DFT results

Calculations on tetradymite-type Sb2SeTe2 (R-3m) (+1.5% shear strain between [11-20] and [0001]) with PBE+D3(BJ) yield a strain energy of 0.656 meV atom⁻¹ and a tangential stress of 0.472 GPa.
With DFT (PBEsol), we obtain for HfTi3O8 (C2/m) (+3% biaxial strain in the (100) plane, other dimensions held) (remark: doubtful) a strain energy of 30.86 meV atom⁻¹.
With PW91, we obtain for BaPI (Cc) (+2.4% biaxial strain in the (010) plane) a strain energy of 5.674 meV atom⁻¹ and a mean in-plane stress σ∥ (positive = tensile) of 1.007 GPa.
With PET-OMAD-S (machine-learned potential), we obtain for CuIn5Se8 (P-42m) (+1% biaxial strain in the (001) plane) a strain energy of 0.704 meV atom⁻¹ and a mean in-plane stress σ∥ (positive = tensile) of 0.409 GPa.